Computed values

amorphous InGaZnO4 quenched at 270 K/ps, O atom (bonded to 3 In and 1 Zn; 3.06 Å from the defect) at an O vacancy (charge 0; the missing O was bonded to 1 In, 1 Ga and 1 Zn; nearest metals Zn at 1.3 Å, Ga at 2.0 Å, In at 2.4 Å, Ga at 3.2 Å and Ga at 3.5 Å) / HSE06 on r²SCAN geometries (remark: such values missed their lab check; a learned potential made the glass) / ¹⁷O C_Q 2.08 MHz